First-principles data

Calculations on Ag₂GeTeO₆ in R3 with hybrid DFT (HSE06) yield a computed E_gap of 2.09 eV.